Simulation summary

compound & system & functional & average length of the bonds undergoing the stretching vibration [Å] \\
\hline
hydroxylated α-cristobalite SiO₂(101) (single silanols, 4.9 OH/nm²) & band of the O-H stretch of hydrogen-bonded OH bonded to Si (the highest in wavenumber of 4 such; one mode per cell) at the reacting site before the step Si-O-H* + HfCl4 → Si-O-HfCl3* + HCl (earlier: SiCl4 binds at O-H and loses Cl as HCl, then H2O replaces the grafted group's Cl with OH, releasing HCl (three times)), lateral cell size 1.6 nm² & rev-vdW-DF2 & 0.982 \\